Calculated properties

BaAu2GeSe4 (I222, no. 23) by PET-MAD-S 1.6 (machine-learned potential) → mean atomic volume 28.0 A^3/atom
Nb2GeC MAX phase (P63/mmc) by r²SCAN → ρ(300 K) 20.1 μΩ cm
Rb2VF4 (I4/mmm), -1% biaxial strain in the (001) plane by LC-ωPBE → total magnetic moment per atom 0.00 μB per atom
AlB4N5 (I-4, no. 82), at 2 GPa by PBEsol+D3(BJ) → calculated bandgap energy 3.83 eV